Computed values

At the PBEsol level, fluorite-type AuIn2 shows an electronic density of states near the Fermi level (within about 0.2 eV) of 0.346 states/eV per atom, a Fermi velocity averaged over the Fermi surface of 11.42 10⁵ m/s, a modulus of rigidity (Hill average) of 22.21 GPa, a VRH-averaged elastic modulus E of 60.35 GPa, an elastic constant C11 of 95.78 GPa and an elastic constant C12 of 58.66 GPa.
According to PBEsol, FeCoPd [Pmm2] has a cell volume per atom of 12.3 Å3/atom.
According to LDA, SnO [Pmn21] has an enthalpy of formation of -1.29 eV atom⁻¹. As measured, SnO (tetragonal, P4/nmm) has a formation enthalpy of -1.4547 eV/atom (298 K).
According to HSE06@PBE, the lead magnesium molybdenum oxide Pb2MgMoO6 [I4/m, tetragonal] has a theoretical band-gap energy of 3.03 eV.
At the PBE level, TiWMoAl intermetallic [F-43m, cubic] (remark: without LO-TO splitting) shows a maximum zone-center phonon frequency (no LO-TO splitting) of 326 1/cm.
At the MACE-MPA-0+D3(BJ) (machine-learned potential) level, N11 Si6 Y3 [P4bm, tetragonal] (+2% axial strain in the [001] direction) shows an elastic strain energy of 4.139 meV atom⁻¹ and a uniaxial stress (tension positive) of 5.592 GPa.
At the PET-OMat-S (machine-learned potential) level, C1 Ge3 Si4 [P-43m, cubic] ((111) plane strained biaxially by +3%) shows a cell volume per atom of 19.3 Å3/atom.
According to PBE, a sheet of WMoSe4 has an electron affinity χ of 3.76 eV.